{"formula": "alpha-quartz SiO2", "sg": "P3221", "case": "F on O's site next to a vacancy of O, charge 0, spin 1/2, about C1 symmetry, nucleus: O with 2 Si at 1.62 to 1.65 Å, 1.65 Å from the atom with the most spin, the higher in isotropic coupling's size of 2 such", "xc": "r2SCAN on HSE06 geometries", "remark": "in a test radical the isotropic part was over 25% off the all-electron value", "¹⁷O hyperfine coupling (Axx + Ayy + Azz)/3 [MHz]": -16.2, "anisotropic part b of the ¹⁷O hyperfine interaction (A∥ = a_iso + 2b) [MHz]": -9.48}
{"formula": "tantalum at the Σ5 [001](210) symmetrical tilt grain boundary in fcc rhodium", "case": "substituting for Rh, 3.1 solute atoms per nm²", "xc": "PBEsol + Landauer transport", "remark": "the same calculation in r2SCAN missed its lab check on pure metals' clean boundaries; may not be converged", "impurity-induced excess boundary resistance (resistance × area) [fΩ m²]": 0.166, "resistance–area product (RA) [fΩ m²]": 0.483, "mean electron reflection probability [%]": 53.1, "area-normalised Landauer conductance, G/A [×10¹⁵ S/m²]": 1.099}
{"formula": "bare (10-10) surface of β-Si3N4", "case": "etch step *NH + HBr(g) → Br (on 1 Si) + *NH-H (HBr splitting its H-Br bond; once the site has reacted with 1 HBr), 1.32 nm² cell", "xc": "RPBE//r2SCAN+rVV10", "remark": "not checked against measurements", "energy change on adsorption of the intact reactant (negative if bound) [eV]": -0.09}
{"formula": "molybdenum (Mo)", "sg": "Im-3m", "case": "ledge along [0-11] characteristic of vicinal planes tilted towards (100) from the (211) face, unreconstructed, one layer high", "xc": "DFT-PBEsol", "remark": "the same calculation in r2SCAN+rVV10 missed its lab check; not converged with the slab's thickness or the k-mesh; depends on the convention for the terraces' area, here their perpendicular projection", "ratio of this step's formation energy per unit length to that of the step along [-111]": 1.52}
{"formula": "conversion of adsorbed RuCl4 and adsorbed AlCl2 into adsorbed AlCl3 and adsorbed RuCl3 on Al-terminated RuAl(100)", "xc": "RPBE//rev-vdW-DF2", "remark": "this method puts whole depositions too far uphill; a bond is so stretched that an adsorbate may be little more than its pieces", "reaction energy at infinite separation of the adsorbed species [eV]": -0.82}
{"formula": "third intermediate in the aqueous cleavage of the Si-O bond of SiF2-O in the ring SiF2O(SiH2O)4 (a cluster model of SiO2) by F⁻", "case": "3 further explicit waters, etchant at 1 mol/L, associative path; at this point: adduct", "xc": "ωB97M-V/SMD//B3LYP-D4", "Si-O Wiberg bond order (bond to the leaving group)": 0.33, "intrinsic atomic orbital (IAO) charge on the Si center [e]": 1.93, "charge of the departing O atom in the intrinsic atomic orbital basis [e]": -0.84}
{"formula": "gas-phase dissociation TaCl3(NEtMe)⁻ → TaCl2(NEtMe)⁻ + Cl", "xc": "ωB97M-V//ωB97X-D3(BJ)", "remark": "not checked against measurements; a ground state's spin is unsure; spin-contaminated", "ΔE of dissociation at 0 K [eV]": 4.92}
{"formula": "an N vacancy near the interface of SiO2 on Si3N4", "case": "0.3 Å into the amorphous Si3N4 from interface 2, at a site bonded to 3 Si", "xc": "DFT-HSE06", "remark": "one site in one model; a metastable level; this method missed its lab check", "thermodynamic transition level ε(+1/0) relative to the valence band maximum of amorphous Si3N4 [eV]": 3.32, "(+1/0) charge transition level below the CBM of amorphous Si3N4 [eV]": 1.12, "thermodynamic transition level ε(+1/0) relative to the valence band maximum of amorphous SiO2 [eV]": 5.65, "(+1/0) charge transition level below the CBM of amorphous SiO2 [eV]": 1.82, "thermodynamic transition level ε(0/-1) relative to the valence band maximum of amorphous Si3N4 [eV]": 2.06, "(0/-1) charge transition level below the CBM of amorphous Si3N4 [eV]": 2.39}